Co3 Hf2 Ni1 Si4 (P-4m2) / DFT-PBEsol / lowest ω_opt(Γ) (< 0 if imaginary): 89.48 cm-1
C2H8Cl2N4S2Zn (P-1) / rVV10 / lowest ω_opt(Γ) (< 0 if imaginary): 41.70 cm-1
alpha-quartz silicon dioxide / DFT-r2SCAN / lowest ω_opt(Γ) (< 0 if imaginary): 129.8 cm-1 / mean clamped-ion dielectric constant: 2.384 / directionally averaged long-wavelength refractive index: 1.544 / optical birefringence (extraordinary minus ordinary): 0.009 [experiment: electronic permittivity = 2.4 (α-quartz), refractive index = 1.544 (quartz, at 589 nm, birefringent), size of the birefringence = 0.009 (quartz (amethyst), single crystal)]
YMgAl4 (F-43m) / DFT-r2SCAN / lowest ω_opt(Γ) (< 0 if imaginary): 159.8 cm-1
Cd1 Ge1 O4 Tl2 (I-4) / MACE-MPA-0 (machine-learned potential) / lowest ω_opt(Γ) (< 0 if imaginary): -79.65 cm-1
Ag1 Cu2 Se4 V1 (P-42m) / DFT-r2SCAN / lowest ω_opt(Γ) (< 0 if imaginary): 56.25 cm-1
Ru3 Sn4 (R-3m) / SevenNet-l3i5 (machine-learned potential) / lowest ω_opt(Γ) (< 0 if imaginary): 49.96 cm-1
double perovskite Ba2CdWO6 (Fm-3m) / DFT-r2SCAN / lowest ω_opt(Γ) (< 0 if imaginary): -82.35 cm-1